Simulation summary

rev-vdW-DF2 predicts that the reaction SiBr3N(CH3)2* → SiBr2N(CH3)2* + Br* on Si-terminated HfSi(210) (axes b < c < a) (remark: the saddle is mainly another motion than the bond's breaking) has a silicon-bromine distance in the activated complex (bond being broken) of 2.26 Å, a magnitude of the TS imaginary frequency with the slab atoms held fixed of 41 cm-1, a net adsorbate charge at the transition state from Bader analysis of -0.26 e and a zero-point energy correction to the forward activation energy of 0.02 eV.